Simulation summary

Compound & Space group & System & Method & Remark & Result \\
\hline
trigonal AlSiCN & P3m1, #156 & - & DFT (r2SCAN) & without LO-TO splitting & highest zone-center phonon 801 cm-1 \\
monoclinic AgKCsSb & P2_1/m, #11 & biaxial ε_∥ = -3.6%, (001) plane & hybrid DFT (HSE06) & - & lowest optical phonon at the zone centre (negative if imaginary) 39.62 cm⁻¹ \\
Li2CdI4 & C2/m & - & DFT (r2SCAN) & - & volume 34.5 Å³/atom \\
monoclinic Ba2N2H & C2/c, #15 & biaxially strained by +2% in the (001) plane, cell otherwise fixed & DFT (r2SCAN) & - & lowest optical phonon at the zone centre (negative if imaginary) 52.33 cm⁻¹ \\